chd adsorbed on Ru(0001) precovered with 1.3 hfac per nm², 1.59 nm² cell, chd: 1,3-cyclohexadiene, hfac: hexafluoroacetylacetonate by r2SCAN+rVV10//rev-vdW-DF2 (remark: the same calculation in rev-vdW-DF2 missed its lab check on clean surfaces) → Ead (negative = bound) -3.12 eV
O2 on Ir(211) in the presence of preadsorbed EtCp (1.6 ligands/nm²), periodic surface cell of 1.82 square nanometres by optB88-vdW//rev-vdW-DF2 (remark: the same calculation in rev-vdW-DF2 missed its lab check on clean surfaces; an adsorbed state may be short-lived; only a state on top of the layer, and a chemisorbed one may have been missed; it may split as it lands) → Ead (negative = bound) -0.27 eV
MoCl5/fluorinated w-ZnO(10-10) (11.9 F nm⁻²), not dissociated, surface concentration 0.75E14 cm-2 by RPBE-D3//r2SCAN+rVV10 (remark: not checked against measurements; partly dissociated, with a bond stretched by over 18%; the surface is metastable, as it has a lower form; at best metastable, as a reacted form is lower in r2SCAN+rVV10; a bond of the surface opens) → energy of adsorption, negative when adsorption is favorable -1.63 eV
Cl on IrSi(011) (b < a < c), Si-terminated and precovered with 5.1 F adatoms/nm², periodic surface cell of 1.57 square nanometres by rev-vdW-DF2 (remark: this method missed its lab check on clean surfaces) → Ead (negative = bound) -2.84 eV, change in adsorbate binding energy from the clean surface (positive = weakened, negative = strengthened) 0.81 eV
SiHCl3_ad on the CoSi(100) facet terminated by both Co and Si and already bearing CO at a surface density of 3.4 nm⁻², periodic surface cell of 1.17 square nanometres by r2SCAN+rVV10//rev-vdW-DF2 (remark: the same calculation in rev-vdW-DF2 missed its lab check on clean surfaces; an adsorbed state may be short-lived; the slab's lower magnetic state isn't used) → Ead (negative = bound) -1.67 eV
AlEt3 adsorbed on Si0.5Ge0.5(100)-(2×1), with one Cl on each dimer atom, not dissociated, surface concentration 0.82E14 cm-2 by r2SCAN+rVV10 (remark: not checked against measurements; one random arrangement of the alloy; counts from the monomer, though the vapour can be largely dimers; at best metastable, as a reacted form is lower in r2SCAN+rVV10) → energy of adsorption, negative when adsorption is favorable -0.61 eV
Ni(dmap)2 adsorbed on Al/Ni-terminated NiAl(110) precovered with 7.3 CH3 per nm², 1.64 nm² cell, dmap: 1-dimethylamino-2-propoxide by rev-vdW-DF2 (remark: this method missed its lab check on clean surfaces) → Ead (negative = bound) -0.79 eV
SiH3Cl on Ni/Si-terminated NiSi(111) with preadsorbed Cp (1.9 nm⁻²), periodic surface cell of 1.54 square nanometres by RPBE//rev-vdW-DF2 (remark: the same calculation in rev-vdW-DF2 missed its lab check on clean surfaces; an adsorbed state may be short-lived) → Ead (negative = bound) 0.21 eV
Si2Cl6 adsorbed on the ScSi (010) face terminated by scandium and silicon (c axis shortest, b axis longest) by RPBE//rev-vdW-DF2 (remark: the same calculation in rev-vdW-DF2 missed its lab check; some starts fell apart, so it may be short-lived) → Ead (negative = bound) -2.17 eV, formation energy referenced to gas-phase HCl, SiH4 and H2 -6.18 eV
Al(CH3)2Cl on Al-terminated Al3Ta(110) with 8.6 Cl atoms per nm² preadsorbed, periodic surface cell of 1.4 square nanometres by RPBE//rev-vdW-DF2 (remark: the same calculation in rev-vdW-DF2 missed its lab check on clean surfaces; the surface itself rearranges; an adsorbed state may be short-lived; the layer has a lower arrangement that the search missed; may include a further rebuilding of the surface) → Ead (negative = bound) 2.56 eV, change in adsorbate binding energy from the clean surface (positive = weakened, negative = strengthened) 3.19 eV
adsorbed OH on a bare monoclinic WO3 (001) surface, not dissociated, surface concentration 0.92E14 cm-2 by r2SCAN+rVV10 (remark: not checked against measurements) → energy of adsorption, negative when adsorption is favorable -1.07 eV
H2 adsorbed on Si-terminated Mo3Si(110) precovered with 14.8 O per nm², 1.35 nm² cell by RPBE//rev-vdW-DF2 (remark: the same calculation in rev-vdW-DF2 missed its lab check on clean surfaces; the surface itself rearranges; the layer rearranges into a lower form than its reference) → Ead (negative = bound) 0.01 eV
BF3 adsorbed on amorphous HfO2 with 6.7 F per nm², coverage 0.84 per nm², intact by r2SCAN+rVV10 (remark: not checked against measurements; one small patch, and a learned potential made the glass; the surface is metastable, as it has a lower form) → energy of adsorption, negative when adsorption is favorable -1.69 eV
MoOCl4 adsorbed on Mo(321) precovered with 7.2 CO per nm², 1.11 nm² cell by r2SCAN+rVV10//rev-vdW-DF2 (remark: the same calculation in rev-vdW-DF2 missed its lab check on clean surfaces; the layer rearranges into a higher form than its reference, and a lower one may exist; it may split as it lands) → Ead (negative = bound) -4.86 eV, change in adsorbate binding energy from the clean surface (positive = weakened, negative = strengthened) 2.73 eV
CF2 adsorbed on AlN(10-10), with one F on each top Al and one H on each top N, coverage 1.08 per nm², intact by ωB97M-V//r2SCAN+rVV10 (remark: not checked against measurements; at best metastable, as a reacted form is lower in r2SCAN+rVV10) → energy of adsorption, negative when adsorption is favorable -0.41 eV
Ta(NMe2)5 adsorbed on bare hexagonal La2O3(0001), coverage 0.83 per nm², intact by r2SCAN+rVV10 (remark: not checked against measurements) → energy of adsorption, negative when adsorption is favorable -1.39 eV
NH2 adsorbed on GaAs(110), with one OH on each top Ga and one H on each top As, coverage 0.74 per nm², intact by rev-vdW-DF2//r2SCAN+rVV10 (remark: not checked against measurements; the surface is metastable, as it has a lower form; at best metastable, as a reacted form is lower in r2SCAN+rVV10; a bond of the surface opens) → energy of adsorption, negative when adsorption is favorable -1.22 eV
W(CO)6/GaN(0001) with OH and H2O on the top-layer Ga atoms in a 3:1 ratio, not dissociated, surface concentration 0.95E14 cm-2 by r2SCAN+rVV10 (remark: not checked against measurements; the slab has an unscreened polarization field; the surface is metastable, as it has a lower form) → energy of adsorption, negative when adsorption is favorable -0.44 eV
Zr(NEtMe)4 adsorbed on Si(100)-(2×1), with one NH2 and one H on each dimer, and every NH2 on the same side of the row, not dissociated, surface concentration 0.42E14 cm-2 by ωB97M-V//r2SCAN+rVV10 (remark: not checked against measurements) → energy of adsorption, negative when adsorption is favorable -1.06 eV
Ru(tmm)(CO)3 adsorbed on Al/Ru-terminated RuAl(110), tmm: trimethylenemethane by optB88-vdW//rev-vdW-DF2 (remark: the same calculation in rev-vdW-DF2 missed its lab check; a pose with a barely broken bond is lower; some starts fell apart, so it may be short-lived) → Ead (negative = bound) -2.90 eV, formation energy ΔEf with respect to solid ruthenium and gaseous CH4, H2O and H2 7.04 eV
Cl* on Br-precovered, Si-terminated tetragonal WSi2(112) (6.4 Br/nm²), periodic surface cell of 1.24 square nanometres by optB88-vdW//rev-vdW-DF2 (remark: the same calculation in rev-vdW-DF2 missed its lab check on clean surfaces; the surface itself rearranges; the layer rearranges into a higher form than its reference, and a lower one may exist; the layer has a lower arrangement that the search missed) → Ead (negative = bound) -3.26 eV, change in adsorbate binding energy from the clean surface (positive = weakened, negative = strengthened) 0.54 eV
atomic N adsorbed on α-cristobalite SiO2(101) with 4.9 Si-H per nm², coverage 0.61 per nm² by rev-vdW-DF2//r2SCAN+rVV10 (remark: not checked against measurements; at best metastable, as a reacted form is lower in r2SCAN+rVV10; a bond of the surface opens) → energy of adsorption, negative when adsorption is favorable -0.73 eV, Ead referenced to 0.5 N2 4.43 eV
CH3(ads) on Si-terminated t-MoSi2(112) (O precoverage = 12.1 nm⁻²), periodic surface cell of 1.24 square nanometres by rev-vdW-DF2 (remark: this method missed its lab check on clean surfaces; the surface itself rearranges; the layer rearranges into a higher form than its reference, and a lower one may exist; the layer has a lower arrangement that the search missed; may include a further rebuilding of the surface) → Ead (negative = bound) -3.23 eV, change in adsorbate binding energy from the clean surface (positive = weakened, negative = strengthened) -0.39 eV
enol acetylacetone adsorbed on clean Au(111), not dissociated, surface concentration 0.86E14 cm-2 by r2SCAN+rVV10 (remark: this method missed its lab check; the real surface's reconstruction is left out) → energy of adsorption, negative when adsorption is favorable -0.86 eV